At the HSE06 on r²SCAN geometries level, an H atom (neighbours In at 1.94 Å (which has 5 O), In at 1.95 Å (5 O); nearest O at 2.54 and 2.61 Å) at an O vacancy holding two H (charge 0; as two H on metals; the missing O was bonded to 3 In and 1 Zn; nearest metals In at 2.1 Å, In at 2.2 Å, Zn at 2.3 Å, In at 3.1 Å and In at 3.2 Å) in amorphous indium gallium zinc oxide with an atomic ratio of In:Ga:Zn = 10:1:1 (remark: such values missed their lab check, which had only other elements; a learned potential made the glass) shows a quadrupole coupling C_Q of ²H of 0.037 MHz and a field-gradient asymmetry η of 0.71.
At the r²SCAN+rVV10 level, the reaction SnCl2(g) → SnCl2* (addition to dangling bonds; the Sn atom bridges the two sites) at two bonded surface atoms (bare Si and bare Si) on otherwise H-covered Si(110) (1.25 nm² cell) (remark: one of the step's bonds has already formed) shows a zero-point correction to the adsorption energy before reaction of 0.02 eV.